ilmenite-type cobalt metatitanate, temp. 600 K
functional: r²SCAN+U
a-axis lattice thermal conductivity: 5.0 W/(m K)
κ$_L$,b: 5.0 W/(m K)
lattice part of the thermal conductivity along c: 4.7 W/(m K)

AgAuSe (P2$_1$), temp. 300 K
functional: r²SCAN+rVV10
median mean free path (MFP) of heat-conducting phonons: 5.9 nm
median group velocity v$_g$ of the heat carriers: 1.1 km s⁻¹
median lifetime of heat-carrying phonons: 5.4 ps

RbMgBO$_3$ (P2$_1$3)
functional: r²SCAN
remark: signs depend on the cell's orientation
electro-optic coefficient r$_{41}$: -0.15 pm/V

Hf$_2$Ni (I4/mcm)
functional: r²SCAN
resistivity at 300 K with current parallel to a: 130 μΩ-cm
electrical resistivity along the c axis at 300 K: 87 μΩ-cm

Ca2SnO2S2 (C2/m), electrons
functional: r²SCAN + SOC
largest ratio of power factor to scattering time at 300 K: 13 ×10¹⁰ W/(m K² s)
largest ratio of power factor to scattering time at 600 K: 26 ×10¹⁰ W/(m K² s)
largest ratio of power factor to scattering time at 900 K: 36 ×10¹⁰ W/(m K² s)

Sr$_3$Sc(BO$_3$)$_3$ (R-3), temp. 600 K
functional: r²SCAN
ω at 50% κ$_{ph}$ accumulation: 58 cm^-1
ω at 90% κ$_{ph}$ accumulation: 288 cm^-1

NiSn(BO$_3$)$_2$ (R-3)
functional: r²SCAN+U and HSE06
static relative permittivity: 8.0

K$_2$GeSe$_3$ (P-1)
functional: r²SCAN and r²SCAN+rVV10
ε$_∞$: 4.17
lattice contribution to the static dielectric constant: 3.28
optical refractive index: 2.04
birefringence: 0.144
reflectance in the transparent region below the gap: 0.117
clamped-ion polarisability: 22.6 Å³ per formula unit